{"formula": "ScInSe2", "sg": "R-3m", "xc": "AMSET without the carriers' screening of phonons (r²SCAN's bands fitted to HSE06's, with spin-orbit coupling)", "AMSET electron drift mobility at T = 600 K [cm² V⁻¹ s⁻¹]": 9, "(S²σ)_max (n-type, T = 600 K, AMSET) [μW/(cm K²)]": 13.7, "Seebeck coefficient calculated with AMSET at 600 K and an electron concentration of 10¹⁹ cm⁻³ [μV K⁻¹]": -433, "peak n-type ZT at 600 K with an assumed lattice thermal conductivity": 0.52, "electron mobility μe at 600 K along the second-highest-mobility axis (AMSET) [cm² V⁻¹ s⁻¹]": 9, "electron POP scattering rate at 600 K (undoped crystal) [per ps]": 255.9}